DFT results

According to r2SCAN+rVV10, a lone Os ad-atom on Ru(0001) has a nearest Ru neighbor distance in the transition-state geometry of the most favorable hop of 2.30 Å, a saddle-point height over the outermost atom of the clean surface, lowest-energy hopping path of 1.77 Å, a Bader charge at the saddle point of the lowest-barrier hop of -0.16 e and an absolute Hirshfeld spin moment of the adatom at the saddle point of the easiest hop of 1.13 μB.